DFT-r2SCAN run on CaCo6P4 in P-6m2, hexagonal finished: magnetic moment = 0.00 μB/atom
r²SCAN + SOC run on α-lithium gallium oxide in R-3m, rhombohedral finished: valence spin splitting = 0.00 meV, valence spin splitting coefficient α = 0.00 eV Å, conduction spin splitting = 0.00 meV, conduction spin splitting coefficient α = 0.00 eV Å
DFT-r2SCAN run on YPdZnSi2 in I-4m2 finished: colour CIELAB (L*) = 75, colour CIELAB (a*) = 7, colour CIELAB (b*) = 2, colour CIELAB (C*) = 7
DFT-r2SCAN run on Sc2MgPd in P4/mmm, tetragonal finished: permittivity at 633 nm (ε1) = -5.5, permittivity at 633 nm (ε2) = 12